DFT results

r²SCAN + spin-orbit coupling gives positive charge carriers (holes) in anti-K2NiF4-type Sr4Sb2O a 300 K Seebeck coefficient when doped to 1e+18 carriers per cubic centimeter of 449 μV/K, a 300 K Seebeck coefficient when doped to 1e+19 carriers per cubic centimeter of 261 μV/K, a 300 K Seebeck coefficient when doped to 1e+20 carriers per cubic centimeter of 110 μV/K and a 300 K Seebeck coefficient when doped to 1e+21 carriers per cubic centimeter of 23 μV/K. HSE06 + spin-orbit coupling predicts that electrons in the conduction band of IrSi3P3 (P2_1) has a 300 K Seebeck coefficient when doped to 1e+18 carriers per cubic centimeter of -522 μV/K, a 300 K Seebeck coefficient when doped to 1e+19 carriers per cubic centimeter of -328 μV/K, a 300 K Seebeck coefficient when doped to 1e+20 carriers per cubic centimeter of -158 μV/K and a 300 K Seebeck coefficient when doped to 1e+21 carriers per cubic centimeter of -53 μV/K. r²SCAN + spin-orbit coupling predicts that positive charge carriers (holes) in Cs2LiScI6 (P-3m1) has a 300 K Seebeck coefficient when doped to 1e+18 carriers per cubic centimeter of 592 μV/K, a 300 K Seebeck coefficient when doped to 1e+19 carriers per cubic centimeter of 395 μV/K, a 300 K Seebeck coefficient when doped to 1e+20 carriers per cubic centimeter of 208 μV/K and a 300 K Seebeck coefficient when doped to 1e+21 carriers per cubic centimeter of 84 μV/K. HSE06 + spin-orbit coupling gives positive charge carriers (holes) in Li2BaSi (Pmmn) a 300 K Seebeck coefficient when doped to 1e+18 carriers per cubic centimeter of 23 μV/K, a 300 K Seebeck coefficient when doped to 1e+19 carriers per cubic centimeter of 28 μV/K, a 300 K Seebeck coefficient when doped to 1e+20 carriers per cubic centimeter of 59 μV/K and a 300 K Seebeck coefficient when doped to 1e+21 carriers per cubic centimeter of 15 μV/K. r²SCAN + spin-orbit coupling predicts that holes in Sc2TiO5 (Cmc21) has a 300 K Seebeck coefficient when doped to 1e+18 carriers per cubic centimeter of 628 μV/K, a 300 K Seebeck coefficient when doped to 1e+19 carriers per cubic centimeter of 431 μV/K, a 300 K Seebeck coefficient when doped to 1e+20 carriers per cubic centimeter of 243 μV/K and a 300 K Seebeck coefficient when doped to 1e+21 carriers per cubic centimeter of 100 μV/K. HSE06 + spin-orbit coupling gives electrons in the conduction band of Lu3TlC (Pm-3m) a 300 K Seebeck coefficient when doped to 1e+18 carriers per cubic centimeter of -59 μV/K, a 300 K Seebeck coefficient when doped to 1e+19 carriers per cubic centimeter of -63 μV/K, a 300 K Seebeck coefficient when doped to 1e+20 carriers per cubic centimeter of -68 μV/K and a 300 K Seebeck coefficient when doped to 1e+21 carriers per cubic centimeter of -21 μV/K. r²SCAN + spin-orbit coupling gives electrons in the conduction band of monoclinic Cu2SiS3 (remark: The undoped crystal's own electrons and holes change the coefficient by 10 μV/K or more up to 10¹⁸ per cm³ at 900 K, and the second set's often at heavier doping and lower temperature too. Those values hang on the gap, and on giving electrons and holes the same relaxation time. r2SCAN usually makes a gap too narrow. HSE06 gives these bands a gap of 1.75 eV) a 300 K Seebeck coefficient when doped to 1e+18 carriers per cubic centimeter of -559 μV/K, a 300 K Seebeck coefficient when doped to 1e+19 carriers per cubic centimeter of -363 μV/K, a 300 K Seebeck coefficient when doped to 1e+20 carriers per cubic centimeter of -182 μV/K and a 300 K Seebeck coefficient when doped to 1e+21 carriers per cubic centimeter of -55 μV/K. r²SCAN + spin-orbit coupling gives positive charge carriers (holes) in NaAl(PO4)F (C2/c) a 300 K Seebeck coefficient when doped to 1e+18 carriers per cubic centimeter of 672 μV/K, a 300 K Seebeck coefficient when doped to 1e+19 carriers per cubic centimeter of 474 μV/K, a 300 K Seebeck coefficient when doped to 1e+20 carriers per cubic centimeter of 282 μV/K and a 300 K Seebeck coefficient when doped to 1e+21 carriers per cubic centimeter of 124 μV/K. HSE06 + spin-orbit coupling gives positive charge carriers (holes) in BaO (P6_3/mmc) a 300 K Seebeck coefficient when doped to 1e+18 carriers per cubic centimeter of 653 μV/K, a 300 K Seebeck coefficient when doped to 1e+19 carriers per cubic centimeter of 456 μV/K, a 300 K Seebeck coefficient when doped to 1e+20 carriers per cubic centimeter of 264 μV/K and a 300 K Seebeck coefficient when doped to 1e+21 carriers per cubic centimeter of 105 μV/K. r²SCAN + spin-orbit coupling predicts that electrons in the conduction band of NdCuOTe (P4/nmm) has a 300 K Seebeck coefficient when doped to 1e+18 carriers per cubic centimeter of -627 μV/K, a 300 K Seebeck coefficient when doped to 1e+19 carriers per cubic centimeter of -429 μV/K, a 300 K Seebeck coefficient when doped to 1e+20 carriers per cubic centimeter of -233 μV/K and a 300 K Seebeck coefficient when doped to 1e+21 carriers per cubic centimeter of -77 μV/K. HSE06 + spin-orbit coupling gives positive charge carriers (holes) in La3WO6(BO3) (P6_3) (remark: The holes are so heavy that they may hop rather than move in bands, which the calculation assumes) a 300 K Seebeck coefficient when doped to 1e+18 carriers per cubic centimeter of 794 μV/K, a 300 K Seebeck coefficient when doped to 1e+19 carriers per cubic centimeter of 596 μV/K, a 300 K Seebeck coefficient when doped to 1e+20 carriers per cubic centimeter of 398 μV/K and a 300 K Seebeck coefficient when doped to 1e+21 carriers per cubic centimeter of 202 μV/K. r²SCAN + spin-orbit coupling predicts that electrons in the conduction band of Ag3TaS4 (P-43m) has a 300 K Seebeck coefficient when doped to 1e+18 carriers per cubic centimeter of -482 μV/K, a 300 K Seebeck coefficient when doped to 1e+19 carriers per cubic centimeter of -296 μV/K, a 300 K Seebeck coefficient when doped to 1e+20 carriers per cubic centimeter of -173 μV/K and a 300 K Seebeck coefficient when doped to 1e+21 carriers per cubic centimeter of -75 μV/K.